Calculated properties

When Co10Ta5V (Immm) (+1.5% biaxial strain in the (001) plane) is calculated with PBEsol, the maximum distance from V to its first-shell neighbors is 2.533 angstrom and the perpendicular strain ε⊥ along the (001) normal is -1.607 %.

When RuV10 (C2/m) (-1% biaxial strain in the (001) plane) is calculated with r2SCAN, the maximum distance from V to its first-shell neighbors is 2.636 angstrom and the perpendicular strain ε⊥ along the (001) normal is 1.412 %.

We ran PBEsol on strontium orthovanadate (C2) (+1.6% biaxial strain in the (001) plane) and found that its maximum distance from V to its first-shell neighbors is 1.723 angstrom and its perpendicular strain ε⊥ along the (001) normal is -1.011 %.

When NbO10V3 (P1) (at 6 GPa) is calculated with r2SCAN, the maximum distance from V to its first-shell neighbors is 2.064 angstrom and the volumetric strain is -6.476 %.

When TiHf2VO8 (C222) (+2% biaxial strain in the (100) plane) is calculated with r2SCAN, the maximum distance from V to its first-shell neighbors is 1.977 angstrom and the perpendicular strain ε⊥ along the (100) normal is -2.328 %.

We ran r2SCAN on Ti3VRu2Si4 (Amm2) (+3% uniaxial strain along [010]) and found that its maximum distance from V to its first-shell neighbors is 3.297 angstrom and its average transverse strain is -0.848 %.

We ran r2SCAN on Ir4ScTi2V2Y (C222) (-3% biaxial strain in the (001) plane) and found that its maximum distance from V to its first-shell neighbors is 2.458 angstrom and its perpendicular strain ε⊥ along the (001) normal is 3.511 %.

When Si4TiV (F222) (+3% biaxial strain in the (001) plane) is calculated with r2SCAN, the maximum distance from V to its first-shell neighbors is 2.814 angstrom and the perpendicular strain ε⊥ along the (001) normal is -0.991 %.

When Al5Cr2V2 (Immm) is calculated with PBEsol, the maximum distance from V to its first-shell neighbors is 2.841 angstrom.

When ordered WVS2.5Te1.5 (Pm) (-0.75% biaxial strain in the (100) plane) is calculated with r²SCAN+D3(BJ), the maximum distance from V to its first-shell neighbors is 2.390 angstrom and the perpendicular strain ε⊥ along the (100) normal is 0.218 %.